Simulation summary

B3LYP-D4/C-PCM with no outer waters predicts that aqueous [Ag(C2O4)(H2O)2]⁻ (roughly tetrahedral, singlet, ligand bound by 2 carboxyl O; ligand, in any protonation state: oxalate) has a shortest bond length from Ag to the ligand's carboxyl O of 2.341 Å, a longest bond length from Ag to the ligand's carboxyl O of 2.355 Å, a shortest bond length from Ag to water of 2.326 Å and a longest bond length from Ag to water of 2.573 Å. B3LYP-D4/C-PCM with no outer waters gives aqueous-phase [Ag(C₃H₂O₄)(H₂O)₂]− (roughly seesaw, singlet, ligand bound by 2 carboxyl O; ligand, in any protonation state: malonate) a shortest bond length from Ag to the ligand's carboxyl O of 2.213 Å, a longest bond length from Ag to the ligand's carboxyl O of 2.615 Å, a shortest bond length from Ag to water of 2.267 Å and a longest bond length from Ag to water of 2.777 Å.